## rhombohedral CuAsTe2 (R-3m, #166)
r²SCAN results
remark: doubtful
mean Fermi speed: 8.176 10⁵ m/s

## orthorhombic calcium digermanide (Cmmm, #65)
revTPSS results
remark: doubtful
mean Fermi speed: 7.716 10⁵ m/s

## L12 Cu3Au (Pm-3m, #221)
PBEsol results
remark: doubtful
mean Fermi speed: 8.466 10⁵ m/s

## TiMoN2 (P-3m1)
PBEsol results
mean Fermi speed: 3.681 10⁵ m/s

## Sb (Pm-3m)
PBEsol results
mean Fermi speed: 16.20 10⁵ m/s
G_VRH: 23.72 GPa
isotropic Young's modulus in the Voigt–Reuss–Hill (VRH) scheme: 63.44 GPa
elastic stiffness coefficient c11: 158.7 GPa
elastic stiffness coefficient c12: 18.03 GPa
elastic stiffness coefficient c44: 9.05 GPa
experimental value: Sb (R-3m): shear modulus = 19.719 GPa (wire), Young's modulus = 77.9 GPa (298 K)

## tetragonal Ga2SbBi (P4mm, #99)
PBE+D3(BJ) results
mean Fermi speed: 5.922 10⁵ m/s

## L12 Pt3Mn (Pm-3m)
r²SCAN results
remark: doubtful
mean Fermi speed: 4.727 10⁵ m/s

## L10 NiCu (P4/mmm, #123), -0.5% uniaxial strain along [110]
optB88-vdW results
mean Fermi speed: 2.797 10⁵ m/s
strain energy E_s: 0.067 meV atom⁻¹
uniaxial stress (tension positive): -0.437 GPa

## hexagonal molybdenum (P63/mmc, #194)
PBE results
remark: doubtful
mean Fermi speed: 5.211 10⁵ m/s

## tetragonal MnZnTe2 (P-4m2, #115)
PBEsol results
remark: not the ground state
mean Fermi speed: 2.603 10⁵ m/s
maximum spin magnetic moment on a single atom: 4.058 μ_B

## cubic Co3Fe (Pm-3m, #221)
BLYP results
remark: doubtful
mean Fermi speed: 3.147 10⁵ m/s

## monoclinic lithium nickel oxide (C2/m, #12)
PBE results
mean Fermi speed: 1.445 10⁵ m/s
maximum spin magnetic moment on a single atom: 0.717 μ_B

## L12 PtNi3 (Pm-3m, #221), at 4 GPa
PBE results
remark: doubtful
mean Fermi speed: 2.296 10⁵ m/s

## B2 AlRh
PBEsol results
remark: doubtful
mean Fermi speed: 5.151 10⁵ m/s

## rhombohedral Fe2PBr (R-3m, #166), at 6 GPa
PBEsol results
mean Fermi speed: 1.692 10⁵ m/s
maximum spin magnetic moment on a single atom: 0.979 μ_B

## rock salt europium sulfide, +0.8% uniaxial strain along [111]
TPSS results
mean Fermi speed: 1.403 10⁵ m/s
maximum spin magnetic moment on a single atom: 6.404 μ_B

## Mo2RhPt (Pmm2), -1.6% biaxial strain in the (100) plane
PBEsol results
remark: doubtful
mean Fermi speed: 4.245 10⁵ m/s

## simple cubic germanium
PBE results
remark: doubtful
mean Fermi speed: 13.93 10⁵ m/s

## alpha-zirconium, -1.5% biaxial strain in the (10-10) plane
r²SCAN results
remark: doubtful
mean Fermi speed: 3.425 10⁵ m/s

## InBiS2 (P-6m2), at 1.5 GPa
AM05 results
mean Fermi speed: 3.987 10⁵ m/s

## GdScTe2 (R-3m), +1.6% uniaxial strain along [1-100]
PBEsol results
mean Fermi speed: 2.969 10⁵ m/s
maximum spin magnetic moment on a single atom: 6.672 μ_B
strain energy E_s: 0.734 meV atom⁻¹
uniaxial stress (tension positive): 0.656 GPa

## hexagonal cobalt(II) selenide (P63/mmc, #194)
PBE results
remark: doubtful
mean Fermi speed: 3.221 10⁵ m/s

## rhombohedral NiAg (R-3m, #166), +1% uniaxial strain along [0001]
PBEsol results
mean Fermi speed: 3.077 10⁵ m/s
strain energy E_s: 0.853 meV atom⁻¹
uniaxial stress (tension positive): 2.137 GPa

## cubic PdNiAuZn (F-43m, #216)
r²SCAN results
mean Fermi speed: 5.245 10⁵ m/s